First-principles data

We ran r2SCAN ΔSCF on r2SCAN+rVV10 geometries on an N atom (in C6H19N2Si, which has no bond to the surface; bonded to H, 2 C and Si) of reacted SiMe2(NMe2)2 (turned into C6H19N2Si (with H from the slab, with no bond to the surface)) on Ru(0001) with one fcc-bound H atom per top-layer Ru atom (surface coverage 0.99 nm⁻²) (remark: not checked against measurements; other products may be lower; the hole is probably overscreened in this small cell; a charge-transfer final state, so the main line may lie higher) and found that its work-function-corrected N 1s BE shift (adsorbate-free surface Φ added) relative to N bonded to 2 C and Si in gas-phase Me2Si(NMe2)2 is 3.21 eV and its final-state (screening) part of the N 1s shift (relative to N bonded to 2 C and Si in gaseous SiMe2(NMe2)2, after adding the adsorbate-free surface's work function) is -1.85 eV.
We ran HSE06 ΔSCF on r2SCAN+rVV10 geometries on a surface O atom (bonded to Si, and to Hf of the adsorbate; 0.8 Å below the adsorbate-free surface's top heavy atom) beside reacted HfCl4 (split into Cl3Hf (on O) and Cl (on Si)) on dried a-SiO2 slab with a free OH coverage of 1.4 nm⁻² and strained Si exposed at the surface (surface coverage 0.69 nm⁻²) (remark: its lab check passed, but had no case like this; one small patch, and a learned potential made the glass; the surface is metastable, as it has a lower form; other products may be lower) and found that its binding energy Eb of the oxygen 1s level with respect to the vacuum level of the surface without adsorbates (calibrated to one measured line) is 537.51 eV and its O 1s chemical shift referenced to the substrate's own O 1s line is -0.65 eV.
We ran r2SCAN+rVV10 on a surface Rh atom (bonded to 9 Rh, and to O of the adsorbate; level with the adsorbate-free surface's top heavy atom; one of 3 alike) beside intact adsorbed OH on bare Rh(111) (coverage 1.01 per nm²) and found that its minimum Rh–Rh bond length is 2.61 Å, its longest Rh–Rh bond length is 2.76 Å and its length of the Rh-O bond to the adsorbed species is 2.14 Å.
When a C atom (in C2H6Ga; bonded to 3 H and Ga; one of 2 alike) of reacted GaMe3 (split into C2H6Ga (on Al) and CH3 (on Al)) on bare (111)-oriented aluminum surface (surface coverage 0.91 nm⁻²) is calculated with RPBE ΔSCF on r2SCAN+rVV10 geometries (remark: its lab check passed, but had no case like this; other products may be lower), the C 1s core-level binding energy relative to EF (calibrated against one experimental peak) is 283.48 eV.
When the As_N-H_i associate in wurtzite GaN (space group P63mc) (spin magnetic moments of 1 and 0 μB in charge states 0 and -1, respectively, metastable in charge state 0) is calculated with HSE06 (remark: one charge is never the lowest (negative U); such values missed their lab check), the Franck–Condon shift dFC in charge state 0, from the geometry of charge state -1 is 0.53 eV, the Huang-Rhys parameter for charge state 0, from the relaxed geometry of charge state -1 is 13, the effective harmonic phonon energy of the q = 0 potential energy curve in the 0/-1 configuration coordinate diagram is 34 meV, the Franck–Condon shift dFC in charge state -1, from the geometry of charge state 0 is 0.88 eV, the Huang-Rhys parameter for charge state -1, from the relaxed geometry of charge state 0 is 18 and the effective harmonic phonon energy of the q = -1 potential energy curve in the 0/-1 configuration coordinate diagram is 45 meV.
We ran r2SCAN+rVV10 on MoCl5 adsorbed on bare WC(0001), ending in W (0.88 nm² cell) (remark: a lower, reacted state exists; the adsorbed molecule has a nearly broken bond) and found that its minimum Cl(molecule)–W(surface) distance is 2.47 Å, its Δd_max(Mo–Cl)/d0 upon adsorption is 27 % and its q_Bader of the adsorbed molecule is -1.83 e.
We ran HSE06 on r2SCAN geometries on an O atom (bonded to 1 In, 1 Ga and 1 Zn; 3.31 Å from the defect) at an O vacancy holding one H (charge +1; as H on metal; the missing O was bonded to 2 In and 1 Ga; nearest metals Ga at 1.9 Å, In at 2.4 Å, In at 2.9 Å, Zn at 3.3 Å and Zn at 4.0 Å) in amorphous InGaZnO4 with a low mass density of 4.75 g cm⁻³ (remark: such values missed their lab check; a learned potential made the glass) and found that its C_Q (e²qQ/h) of ¹⁷O is 5.94 MHz.
When an O atom (bonded to 4 In; 2.96 Å from the defect) at interstitial H (charge -1; as H on metal; nearest metals In at 1.8 Å, In at 2.1 Å, In at 2.8 Å, In at 2.8 Å and In at 2.8 Å) in amorphous 10:1:1 indium-gallium-zinc oxide is calculated with r2SCAN (remark: such values missed their lab check; a learned potential made the glass; usually not the lowest form at this charge; the sign means little, as η is near 1), the C_Q (e²qQ/h) of ¹⁷O is -1.71 MHz and the EFG asymmetry parameter η is 0.94.
We ran r2SCAN+rVV10 on a free-standing (111) film of 2 cation layers cut from polar orthorhombic (Pca21) ZrO2 (polar axis c, with 1 × (OH⁻ added on the positive face and H⁺ added on the negative face) per 46 Å² cell) (remark: not checked against measurements; sensitive to the arrangement of H; the k-mesh can miss a band edge) and found that its electron affinity of the P+ face measured from the bulk EC is 2.50 eV and its electron affinity from the bulk CBM at the negative polar surface is 2.18 eV.
When HfCl4 adsorbed on a full inhibitor layer of butanethiol (bound by BuSH + OH* → C4H9S* + H2O; 3.1 per nm²) on amorphous Ta2O5 with 4.7 OH per nm² (1.27 nm² cell) is calculated with r2SCAN+rVV10 (remark: not checked against measurements; one patch of a glass that a learned potential made; the slab has a lower form), the adsorption energy for molecular (undissociated) adsorption, negative if favourable is -1.55 eV.
We ran optB88-vdW//r2SCAN+rVV10 on the reaction Ru(tmm)(CO)3 → Ru(tmm)(CO)2* + CO* (Ru(tmm)(CO)3 = tricarbonyl(trimethylenemethane)ruthenium) on bare (100) face of TiN (surface cell area 1.16 nm²) (remark: r2SCAN+rVV10 missed its lab check on barriers) and found that its surface reaction barrier starting from the adsorbed state is 0.69 eV and its ΔETS (vs. separated reactants) is -0.57 eV.
We ran ωB97X-D3(BJ) on gaseous RhF(CO)2⁺ (doublet, cation of: dicarbonylfluororhodium) and found that its zero-point energy EZP is 0.506 eV, its harmonic wavenumber of the lowest-frequency vibration is 93 cm⁻¹ and its largest harmonic wavenumber is 2335 cm⁻¹.
When an O atom (neighbours In at 2.08 Å (which has 5 O), In at 2.11 Å (5 O), In at 2.28 Å (6 O), In at 2.49 Å (6 O)) in amorphous In-Zn-O with In:Zn = 1:1 (sample 1, generated by quenching, no defect introduced, smeared by 1 eV, energy axis anchored to the peak position measured for ZnO) is calculated with r2SCAN with a full core hole (remark: not checked against measurements; a learned potential made the glass), the maximum cross-section σ_max of the 1st of 4 O K-edge absorption peaks is 0.95 Mb, the absolute height of the 2nd of 4 peaks in the oxygen K-edge absorption spectrum is 0.68 Mb, the O K-edge XANES peak cross-section (peak 3 of 4) is 0.73 Mb and the O K-edge NEXAFS peak height (absolute cross section, 4th of 4 peaks) is 0.71 Mb.
When the C_i-H_i associate in 4H-SiC (4H polytype, charge +1, Cs symmetry, local vibrational mode: the highest of 6, mainly a stretch of C-H) is calculated with r2SCAN, the single-mode anharmonic fundamental ν01 is 2796 cm⁻¹, the anharmonic v = 0 → 2 transition wavenumber is 5434 cm⁻¹, the ν_anh(0→1) with D replacing H is 2078 cm⁻¹, the ν(H)/ν(D) (anharmonic) is 1.346 and the percentage change in wavenumber from harmonic to anharmonic is -5.3 %.
When a freestanding polar orthorhombic (Pmn2_1) HfO2 (101) slab with 6 cation layers (indexed on a 3.4 × 5.1 × 3.8 Å cell, 1×2 cell, with 1 × (O²⁻ added on the positive face and O²⁻ taken off on the negative face) per 52 Å² cell) is calculated with HSE06 on r2SCAN+rVV10 geometries (remark: not checked against measurements; includes the effect of the field from its faces' net charge; it may have no barrier to the lower form; only metastable), the surface excess energy per unit area relative to the parent crystal, averaged over both sides is 1.740 J m-2 and the ΔE vs. bulk monoclinic (P21/c) is 608.6 meV per cation.
We ran r2SCAN+rVV10 on the point defect Ti_i in zinc-blende InAs (remark: the spin is unsure; a lower state may be missing) and found that its unpaired electron count at charge +3 is 1, its unpaired electron count at charge +2 is 2, its Ti local moment for q = +3 (PAW sphere) is 0.79 μB and its Ti local moment for q = +2 (PAW sphere) is 1.33 μB.
When o-ZrO2 (Pca2₁, polar) with 6.25% of O sites vacant and uncompensated (zero stress, Zr32O60 supercell, homogeneous polarization switching via the tetragonal phase) is calculated with HSE06 on r2SCAN+rVV10 geometries (remark: not checked against measurements; probably an upper bound), the transition-state energy for polarization switching, relative to the initial polar state is 39.0 meV per formula unit.
We ran rev-vdW-DF2 on r2SCAN+rVV10 geometries on the reaction Si-C + HF → Si-F + H-C of one molecule with one Si-C bond in amorphous SiBCN with 8 at.% H (Si₂₈B₂₄N₅₄C₈H₁₀ model) (for one 1.9 Å Si–C bond selected for low transition-state energy, attacked Si coordinated by 3 N and 1 C, leaving C by 2 B and 2 Si, at 91°, 109° and 118° to the breaking bond) (remark: the same calculation in r2SCAN+rVV10 missed its lab check on reaction energies; the glass is a bond-switching model; this glass's gap and easiest reactions may be those of defects; the molecule splits at another bond first; the attacked bond doesn't fully break) and found that its overall reaction energy from the free gas molecule and guest-free glass to the product (negative if downhill) is 0.18 eV.
We ran ωB97M-V//ωB97X-D3(BJ) on gaseous GeMe (name: methylgermanium) and found that its Ge 4p component of the MO hosting the attached electron after geometry relaxation of the anion is 97 % and its RMS radius of the excess-electron orbital in the relaxed anion is 2.0 Å.
When CH3OH* → CH3O* + H* on the Si-terminated (10-11) surface of hexagonal MoSi2 is calculated with RPBE//rev-vdW-DF2, the barrier height from the adsorbed reactant to the transition state is 0.45 eV and the transition-state energy referenced to the vapor-phase reactant is 0.41 eV.
We ran rev-vdW-DF2//r2SCAN+rVV10 on the etch step HBr(g) → Br (on 1 Ti) + H (on 1 O) (HBr splitting its H-Br bond, starting over Ti and O) on bare rutile TiO2(110) (1.15 nm² cell) (remark: not checked against measurements; sensitive to the slab's thickness) and found that its reaction energy from the separated reactants to the product is -1.38 eV.
When the breaking of the In-N bond in a cluster model of InN, In(OH)F(H2O)-NHIn(OH)2(H2O), on reaction with HCl in the aqueous phase (1 M pre-complexed etchant, +3 explicit H2O, new metal-ligand bond forms first) is calculated with ωB97M-V/SMD//B3LYP-D4 (remark: this method missed its lab check; includes the metal's uptake of water; the metal may hold too few waters; forms with a further bridge, which can be much lower, were left out), the free energy of the pre-reaction complex with respect to the isolated reactants at 25 °C is -82.8 kJ mol⁻¹, the first transition-state free energy referenced to the reactants at infinite separation (indium–chlorine bond formation, 25 °C) is -49.8 kJ mol⁻¹, the Gibbs free energy change from the separated reactants to the bond-intact intermediate bearing a new non-water ligand on the metal center at 25 °C is -98.5 kJ mol⁻¹, the ΔG of TS2 vs. separated reactants (In–N cleavage, 25 °C) is -29.4 kJ mol⁻¹ and the ΔG(separated reactants → product complex) at 25 °C is -86.6 kJ mol⁻¹.
When one impact of a neutral 25 eV Ar atom on Si(100)-(2×1), with one H on each dimer atom (incident along the normal, aimed at a point 0.1 Å from the middle of the widest gap between the top atoms, on a line that passes 1.91 Å from Si 1.2 Å below the top and 0.15 Å from Si 2.5 Å below the top, slab at 0 K, depths below the host's highest atom, negative above it) is calculated with r2SCAN molecular dynamics (remark: one trajectory, not a mean), the slab kinetic energy at 39.9 fs is 5.11 eV, the slab kinetic energy at 41.8 fs is 7.76 eV, the slab kinetic energy at 166.4 fs is 4.14 eV, the slab kinetic energy at 291.8 fs is 5.40 eV, the slab kinetic energy at 417.2 fs is 3.18 eV and the slab kinetic energy at 542.6 fs is 2.77 eV.
We ran PBEsol + Boltzmann transport with a constant mean free path on Ba (space group Cmcm) (r2SCAN-relaxed structure, a < c < b) (remark: the same calculation in r2SCAN missed its lab check; the structure isn't fully relaxed; the lattice has imaginary phonons at 295 K in one or more functionals) and found that its apparent Hall density at T = 295 K based on the magnitude of the average RH is 0.524 ×10²² cm⁻³ and its Hall mobility μH at 295 K per nanometer of mean free path is 3.62 cm2/V·s.
We ran scalar-relativistic r2SCAN on the isolated neutral Fe–Y diatomic system (putative electronic ground state) and found that its highest occupied orbital eigenvalue εH at 2 Å is -3.25 eV.
We ran RPBE//rev-vdW-DF2 on the reaction WO2Cl2* → WOCl2* + O* on W(110) (remark: this method puts whole depositions too far uphill; a pose with a barely broken bond is lower) and found that its reaction energy relative to isolated adsorbed species, without coadsorbate interactions is -0.83 eV.
We ran r2SCAN ΔSCF on r2SCAN+rVV10 geometries on a Si atom (in SiH2; bonded to 2 H, and to 4 Mo of the surface) of the adsorbed product of the step SiH2Cl* → SiH2* + Cl* (earlier: SiH2Cl2 dissociates at its bond to Cl) on bare (110)-oriented molybdenum surface (surface coverage 0.89 nm⁻²) (remark: not checked against measurements; the product may have lower forms) and found that its ΔBE(Si 2p3/2) vs. Si bonded to 2 H and 2 Cl in SiH2Cl2(g) after adding Φ of the adsorbate-free surface is -5.11 eV, its Si 2p3/2 core-level shift in the initial-state approximation, referenced to Si with 2 H and 2 Cl bonded neighbors in gaseous SiH2Cl2, with the pre-adsorption work function added is -1.46 eV and its final-state (screening) part of the Si 2p3/2 shift (relative to Si bonded to 2 H and 2 Cl in gaseous SiH2Cl2, after adding the adsorbate-free surface's work function) is -3.65 eV.
We ran harmonic transition-state theory on rev-vdW-DF2 on dissociation of adsorbed SiBrI2 into SiI2* and Br* on Si-terminated t-WSi2(112) (tetragonal) (remark: this method missed its lab check on barriers; the saddle has no imaginary mode on a rigid slab) and found that its log10 of the forward rate coefficient in s⁻¹ at 200 °C is 11.5, its log10 of the forward rate coefficient in s⁻¹ at 300 °C is 11.6 and its log10 of the forward rate coefficient in s⁻¹ at 400 °C is 11.7.
We ran HSE06 on near-interface In_Hf in an a-HfO2/a-InGaZn4O7 stack (at a depth of 0.7 Å in amorphous HfO2 from interface 1, 5-fold coordinated by O) (remark: one site in one model) and found that its M_tot (spin) for charge state +1 is 0.00 μB, its minimum bond length at the In atom (In–O bond), charge state +1 is 2.025 Å and its intrinsic atomic orbital (IAO) partial charge of In in charge state +1 is 1.14 e.
When water attack on cluster-modeled SiGe (SiH(OH)2-GeH3) with Si-Ge bond rupture in aqueous solution (neat H₂O, associative path, 3 added explicit H₂O) is calculated with PBE0-D3(BJ)/SMD//B3LYP-D4 (remark: this method missed its lab check; the change with temperature is unreliable; a lower path may exist; ωB97M-V's barriers for Ge and SiGe are far above those from measured etch rates), the log10 of the pseudo-first-order Eyring rate constant per bond in s⁻¹ at 80 °C in pure water is 0.4 and the log10 of the pseudo-first-order Eyring rate constant per bond in s⁻¹ at 160 °C in pure water is 1.5.
When the gas-phase oxygen transfer Ir(C2H4)Cp + N2O → IrO(C2H4)Cp + N2 is calculated with CCSD(T)//ωB97X-D3(BJ) (remark: the same calculation in ωB97M-V missed its lab check on transition metals' reaction enthalpies), the ΔH_rxn at 298 K is -237.1 kJ mol⁻¹.
We ran B3LYP-D4/C-PCM with no outer waters on aqueous [Al(C6H8N3O2)(H2O)3]²⁺ (octahedral, singlet, ligand bound by 1 amine N, 1 carboxyl O and 1 ring N, protonated at ring N; ligand, in any protonation state: L-histidinate) and found that its internuclear distance between the most positively charged H and the O bonded to it is 0.973 Å, its ZPE correction is 605.0 kJ mol⁻¹ and its number of atoms coordinated to Al is 6.